DFT results

ScCa$_{2}$O$_{3}$ (Immm), Ge interstitial by DFT (r2SCAN) -> volume change on inserting one Ge atom 46.4 Å3, net cell magnetic moment change ΔM for one added Ge atom 0.00 μB